Simulation summary

Crystal  Space group  Functional  E$_f$ [eV per atom]
Sr$_2$Al$_7$  P$\bar{3}$m1  r2SCAN  -0.2
Zr2V4Si3C3  C2/c  r2SCAN  -0.7
Ti$_2$B$_3$  Cmcm  r2SCAN  -1.0
C$_{12}$H$_{10}$CuN$_{12}$  P$\bar{1}$  r²SCAN+rVV10  0.1
C$_{20}$H$_{20}$I$_3$N$_4$O$_2$Re  P$\bar{1}$  r²SCAN+rVV10  -0.1
CsLiMnCl6  P312  r²SCAN+U+rVV10  -1.5
TlIBr4  C2/c  r²SCAN+rVV10  -0.4
Fe$_2$Pt$_8$In  C2/m  r2SCAN  -0.3
NaC4N3  P-1  r2SCAN  0.1
TaWTeSe$_3$  Pm  r²SCAN+rVV10  -0.6
Fe2Ir3Zn  P4/mmm  r2SCAN  -0.2
CoPd$_5$Se$_{12}$  C2/m  r²SCAN+rVV10  -0.3
C14H16O5  P-1  r²SCAN+rVV10  -0.3
Hg$_2$InSe  C2/m  r²SCAN+rVV10  -0.3
Ag6RuCl12  R-3  r²SCAN+rVV10  -0.7
V$_6$GaP  Pm$\bar{3}$  r2SCAN  -0.5
C$_{22}$H$_{24}$N$_2$O$_6$  P$\bar{1}$  r²SCAN+rVV10  -0.3
CuGaCrO4  P4122  r²SCAN+U  -1.8
Pb3O2I2  Pnma  r²SCAN+rVV10  -1.1
K2ZnPt2O6  C2/m  r2SCAN  -1.2
Fe$_2$Rh$_3$Pt$_3$  Pmmm  r2SCAN  -0.2
LaZn$_5$Al$_7$  Imm2  r2SCAN  -0.2
Sc$_3$GaO  Cmcm  r2SCAN  -1.6
Sc$_8$PdAu$_2$  C2/m  r2SCAN  -0.5
Pt3Zn3Ga  R-3m  r2SCAN  -0.5
(H$_3$O)Fe(AsF$_6$)$_2$F  Pnma  r²SCAN+U+rVV10  -2.1
L12 Pt$_3$Ag  -  r2SCAN  0.0
Ca$_7$Sn$_3$O$_2$  Cmmm  r2SCAN  -1.5
CsAuBrCl2  I4/mmm  r²SCAN+rVV10  -1.2
SrMg3Zn2  C2/m  r2SCAN  -0.1
C$_{16}$H$_{16}$N$_2$O  P2$_1$  r²SCAN+rVV10  -0.1
NaBiCu$_2$O$_4$  P4/nmm  r²SCAN+U  -1.1